Computed values

an isolated pair of neutral In and Cs atoms (lowest electronic state found, spin-unrestricted) was studied in scalar-relativistic CCSD(T) (remark: unlike r2SCAN's), where its net number of unpaired spins (0.6 Å apart) equals 2 and its net number of unpaired spins (0.7 Å apart) equals 4.
Within PBE0-D3(BJ), the gas-phase reaction Ge(NMe2)2 → GeH(NMe2) + MeN=CH2 is found to have a magnitude of the transition state's imaginary frequency of 651 cm-1, a C-H distance in the transition state (breaking bond) of 1.705 Å, a Ge-N distance in the transition state (breaking bond) of 2.112 Å and a Ge-H distance in the transition state (forming bond) of 1.691 Å.
Ge-site Ni (NiGe) in GeSi<sub>3</sub> [P-4m2] (ordered alloy) was studied in r2SCAN, where its unpaired electrons (charge -1) equals 1 and its local moment on the Ni atom (charge -1, in its PAW sphere) equals 0.29 μB.
The reaction Ge2H6(g) + H* → GeH3* + GeH4(g) (exchange with a surface group; the molecule's Ge atom gives one of its own H atoms to the leaving group, and takes the surface's) at a surface Si atom on Si(001)-(2×1):H with a single C atom directly beneath the reaction site (surface supercell of 2.36 nm²) was studied in r2SCAN+rVV10 (remark: not checked against measurements), where its activation barrier (from the adsorbed state) equals 1.58 eV, its transition-state energy (relative to the separated reactants) equals 1.24 eV, its reverse barrier (from the adsorbed products) equals 1.50 eV and its overall barrier (largest rise from any state to a later one, desorption included) equals 1.58 eV.